Calculated properties

Q: What does GFN1-xTB (tight binding) give for NbSi4C5 [Cm]?
A: The DOS near EF (about ±0.4 eV) is 0.361 states/eV per atom.

Task: estimate the PBE+D3(BJ) result for an antimony atom occupying a tungsten lattice site in WNbS3Se [P3m1] (1 in 4) (remark: doubtful).
Answer: DOS near EF (about ±0.4 eV) 0.508 states/eV per atom

Q: What does MS2 give for a sheet of HfSeTe?
A: The DOS near EF (about ±0.4 eV) is 0.206 states/eV per atom.

Q: What does r2SCAN give for a neutral nickel-on-titanium antisite defect in Ni5Ti [F-43m] (24-atom cell)?
A: The DOS near EF (about ±0.4 eV) is 1.250 states/eV per atom.

Q: What does PBE give for HfSnWGeO8 [Imm2]?
A: The DOS near EF (about ±0.4 eV) is 0.257 states/eV per atom.

Task: estimate the GFN1-xTB (tight binding) result for the neutral niobium vacancy in a sheet of niobium disulphide (36-atom cell).
Answer: DOS near EF (about ±0.4 eV) 0.893 states/eV per atom

Task: estimate the r2SCAN result for NiPtCo6Fe6 [P4mm].
Answer: DOS near EF (about ±0.4 eV) 0.545 states/eV per atom, spin polarization around the Fermi energy -51.95 % and max. atomic spin moment ms 3.107 μB

Q: What does PBE+D4 give for an indium atom occupying a gold lattice site in B20 BeAu (1 in 16)?
A: The DOS near EF (about ±0.4 eV) is 0.137 states/eV per atom.